First-principles data

three-pulse thermal ALD process for CoAl with CoCl2 first, AlI3 second and H2 third on Al- and Co-co-terminated CoAl(110), doses: 10 Pa for 2 s then 100 Pa for 10 s then 100 Pa for 10 s, with 5 s purges / a mean-field microkinetic model on rev-vdW-DF2 (worse than guessing on published processes) (remark: this model missed its lab check; growth from the precursor alone may be false; saturation is unsure, as dense layers rebuild the surface; by-products leave only because the model's crowding weakens their binding; self-limited growth, off the film's composition) / net Al atom uptake per ALD cycle at 300 °C 0.11 atoms/nm² / net Co atom uptake per ALD cycle at 300 °C 4.0 atoms/nm²
oxidation of the Si–H bond in SiHF2-H by peracetic acid in aqueous solution, stepwise oxidation mechanism, 3 additional explicit waters, etchant concentration 1 mol/L / DLPNO-CCSD(T)/CBS//B3LYP-D4 plus ωB97M-V/SMD solvation (remark: this method missed its lab check) / Gibbs free energy of activation ΔG‡ at 25 °C for the greatest climb from the reactants or any previously reached minimum 75.3 kJ/mol / log10(k_Eyring/s⁻¹) per bond at 25 °C with 1 mol/L etchant -0.4
rhombohedral yttrium oxyfluoride, P incorporated on the F sublattice / DD-RSH-CAM (remark: a charge may not be stable; the host's gap may be too wide) / transition level ε(0/−) measured from the VBM 5.32 eV / transition level ε(0/−) measured down from the CBM 3.20 eV / transition level ε(−/2−) measured from the VBM 5.38 eV / transition level ε(−/2−) measured down from the CBM 3.14 eV
O2 dissociation (O2* → 2 O*) on Rh(111) with 1.9 preadsorbed acac ligands per nm², 1.57 nm² cell, acac: acetylacetonate / RPBE//rev-vdW-DF2 (remark: not checked against measurements) / surface reaction energy ΔE, each adsorbate in its own cell -2.33 eV
free pair of neutral sodium and yttrium atoms, lowest-energy state found, separate α and β spatial orbitals / scalar-relativistic Hartree-Fock (remark: unlike r2SCAN's) / N_α − N_β at R = 1.3 Å 2 / N_α − N_β at R = 1.5 Å 0.00 / N_α − N_β at R = 3 Å 2
m-zirconia, S incorporated on the O sublattice, O site in a shell of 3 Zr, mean radius 2.09 Å, charge states +3 and +2 with net moments of 1 μB and 0 μB respectively, the +2 state being metastable / r²SCAN + one-dimensional multiphonon theory with HSE06 coupling (remark: it has rearranged away from the named sites; one charge is never the lowest (negative U); the host also self-traps holes; the repulsion is overstated; such values missed their lab check badly, and real capture can be far faster) / hole capture cross-section σ_p at 300 K via direct multiphonon emission, defect charge q = +2 before capture 2.7e-20 cm²
gaseous PH(OMe), name: hydrido(methoxo)phosphorus / ωB97M-V//ωB97X-D3(BJ) / weight of P-centered 3p orbitals in the relaxed anion's excess-electron orbital 91 % / r_rms of the extra electron's orbital in the relaxed anion 1.8 angstrom
a-SiO_x with x = 1.75 (simulation cell: Si40O70), reaction Si-O + NH3 → Si-NH2 + H-O of one molecule with one Si-O bond, for one 1.63 Å Si–O bond chosen for its low-energy transition state, attacked Si coordinated by 4 O, leaving O by 2 Si, Si–O–Si angle 137° / transition-state theory on r²SCAN+rVV10 (remark: not checked against measurements; the glass is a bond-switching model; may be several orders of magnitude too high; no tunnelling or back reaction) / decadic logarithm of the rate coefficient in s⁻¹ for a molecule in the site neighbouring the bond at 25 °C -2.0 / reaction rate per bond at 25 °C in equilibrium with a gas reservoir at 1 bar (log10 of the value in s⁻¹) -2.1
m-hafnium oxide, W incorporated on the Hf sublattice, charge -1, spin 3/2, about C1 symmetry, nucleus: Hf with 7 O at 2.04 to 2.24 Å, 3.15 Å from the atom with the most spin / PBEsol on HSE06 geometries / spin density integrated over the atom's Voronoi cell 0.018 electrons
polar orthorhombic (Pca21) Hf0.5Zr0.5O2 with Al on 3.12% of the cation sites, Y on 3.12% of the cation sites and compensating vacancies on 1.56% of the O sites, stress-free, one quasi-random Hf15Zr15AlYO63 cell, single domain, axis 1 the long one and 3 along the polarization as counted from fluorite / HSE (remark: not checked against measurements) / elastic tensor component C11 317 GPa / elastic tensor component C22 395 GPa / elastic tensor component C33 396 GPa / elastic tensor component C23 129 GPa / elastic tensor component C13 91 GPa / elastic tensor component C12 124 GPa
reaction Cu(acac)2* → Cu(acac)* + acac* on Al-terminated θ-CuAl2(001) precovered with 10.9 O per nm², 1.83 nm² cell, acac: acetylacetonate / harmonic transition-state theory on RPBE//rev-vdW-DF2 (remark: the surface itself rearranges; the layer rearranges into a lower form than its reference; an adsorbed state may be short-lived; it may split as it lands; the layer has a lower arrangement that the search missed; counts from the reactant's rearranged layer; the top may be too high, as its layer is in a higher form than the reactant's; only an estimate, as no saddle converged; further bonds break past the saddle) / log10 of the forward rate coefficient in s⁻¹ at 200 °C -0.2 / log10 of the forward rate coefficient in s⁻¹ at 300 °C 1.8 / log10 of the forward rate coefficient in s⁻¹ at 400 °C 3.2
amorphous Al2O3 with 7.2 OH per nm², reaction Hf(MeCp)2Me(OMe) → Hf(MeCp)2(OMe)* + Me* (Hf(MeCp)2Me(OMe) = methoxo(methyl)bis(methylcyclopentadienyl)hafnium), 2.22 nm² cell / rev-vdW-DF2//r²SCAN+rVV10 (remark: r2SCAN+rVV10 missed its lab check on barriers; one patch of a glass that a learned potential made; the slab has a lower form) / E_TS − E(separated reactants) -0.02 eV